formula & space group & system & method & remark & γ_surf [J/m2] \\
\hline
As2O6Ra & P-31m & (11-20) surface plane, film 9.9 angstroms in thickness & r²SCAN & - & 0.65 \\
Al6Au2Pd & Immm & (0 0 1) surface plane, film 12.6 angstroms in thickness & MS0 & doubtful: it includes the strain energy of another functional's geometry & 1.35 \\
Al4GaN5 & Immm & (0 0 1) surface plane, film 21.7 angstroms in thickness & PET-OMAD-S (machine-learned potential) & - & 3.28 \\
BiInMg2 & Pmmn & (1 0 0) surface plane, film 8.0 angstroms in thickness & vdW-DF3-opt1 & doubtful: it includes the strain energy of another functional's geometry & 0.42 \\
Ir3Si2 & P-3m1 & (11-20) surface plane, film 4.0 angstroms in thickness & HSE12 & doubtful: it includes the strain energy of another functional's geometry & 2.71 \\
Al2SrTe4 & I422 & (1 0 0) surface plane, film 12.3 angstroms in thickness & r²SCAN & - & 0.19 \\
CoRhTaZn & F-43m & (1 1 0) surface plane, film 6.4 angstroms in thickness & PBEsol & - & 2.25 \\
C3CrTaZr & Imm2 & (0 1 0) surface plane, film 4.5 angstroms in thickness & HSE06 & doubtful: it includes the strain energy of another functional's geometry & 1.63 \\